Compound, Symmetry, Theory, E_form [eV per atom]
ThTaN3, R-3c, r²SCAN+rVV10, -1.76
Cu2Al2Si3P7, Imm2, r2SCAN meta-GGA, -0.36
Ca3Al4Si2, P-3m1, DFT (PBE), -0.31
KHgCl, Cmcm, r2SCAN meta-GGA, -1.44
Li2NiIrH6, Fm-3m, r2SCAN meta-GGA, -0.32
Hf3Au2BeAl3, P-62m, r2SCAN meta-GGA, -0.47
NaHgSb, F-43m, r2SCAN meta-GGA, -0.29
YPSe, P4/nmm, r2SCAN meta-GGA, -1.57
BiNbO4, C2/c, r2SCAN meta-GGA, -2.28
Pb2SiN4, Fd-3m, r2SCAN meta-GGA, 0.55
ScAl3C3, P63/mmc, r2SCAN meta-GGA, -0.48
TlBaLaBr6, P-6, r²SCAN+rVV10, -2.10
Sr4OI6, P63mc, r²SCAN+rVV10, -2.19
Cs3Nb(O2)4, I-42m, r²SCAN+rVV10, -1.60
ThCuSi, P63/mmc, r2SCAN meta-GGA, -0.68
SbI2, P4/nbm, r²SCAN+D4, -0.19